## rhombohedral Sb2Se2Te (R3m, rhombohedral), shear strain of +0.75% between the [11-20] and [1-100] directions
rev-vdW-DF2 results
energy relative to the unstrained cell: 0.156 meV/atom
shear stress: 0.230 GPa

## metallic silver, (111)-plane biaxial strain: +0.75%
MS-PBEl results
remark: doubtful: the k-mesh, or the interpolation on it, may be too coarse
energy relative to the unstrained cell: 0.881 meV/atom
mean in-plane stress, positive in tension: 1.244 GPa

## C4H6N4O3Se2 (P-1), -0.8% biaxial strain in the (100) plane
rVV10 results
energy relative to the unstrained cell: 0.121 meV/atom
mean in-plane stress, positive in tension: -0.181 GPa

## monoclinic Zn4SeTe2S (Cm, monoclinic), ε_[001] = +0.8%, uniaxial
MACE-MPA-0 (machine-learned potential) results
energy relative to the unstrained cell: 0.294 meV/atom
uniaxial stress, positive in tension: 0.469 GPa

## orthorhombic TiNb5NiPt (Pmm2, orthorhombic), biaxially strained by +1.5% in the (100) plane, cell otherwise fixed
MACE-MPA-0 (machine-learned potential) results
energy relative to the unstrained cell: 10.25 meV/atom
mean in-plane stress, positive in tension: 6.209 GPa

## monoclinic V2Se3 (C2/m, monoclinic), uniaxial [010] strain of +1.6%, laterally clamped
rVV10 results
energy relative to the unstrained cell: 2.526 meV/atom
uniaxial stress, positive in tension: 2.465 GPa

## orthorhombic barium magnesium tetrafluoride (Cmcm, orthorhombic), ε_[010] = +3%, uniaxial
GGA-PBEsol results
energy relative to the unstrained cell: 1.808 meV/atom
uniaxial stress, positive in tension: 1.695 GPa

## rhombohedral MnTeS2 (R-3m, rhombohedral), (0001)-plane biaxial strain: +1%
CHGNet 0.3.0 (machine-learned potential) results
energy relative to the unstrained cell: 1.161 meV/atom
mean in-plane stress, positive in tension: 1.010 GPa

## orthorhombic C3Si (Pmma, orthorhombic), biaxially strained by +4.5% in the (001) plane, cell otherwise fixed
GGA-PBEsol results
energy relative to the unstrained cell: 62.13 meV/atom
mean in-plane stress, positive in tension: 25.39 GPa

## monoclinic SnGe4Se5 (C2/m, monoclinic), uniaxial [100] strain of +1%, laterally clamped
r2SCAN meta-GGA results
energy relative to the unstrained cell: 0.571 meV/atom
uniaxial stress, positive in tension: 0.960 GPa

## orthorhombic Sn2Ge3Se2Te3 (Imm2, orthorhombic), ε_[001] = +1.5%, uniaxial
PET-OMat-S (machine-learned potential) results
energy relative to the unstrained cell: 0.528 meV/atom
uniaxial stress, positive in tension: 0.360 GPa

## Cs2HgSe2 (C2/m), +2.4% biaxial strain in the (001) plane, other dimensions held
SevenNet-l3i5 (machine-learned potential) results
remark: doubtful
energy relative to the unstrained cell: 4.395 meV/atom
mean in-plane stress, positive in tension: 0.597 GPa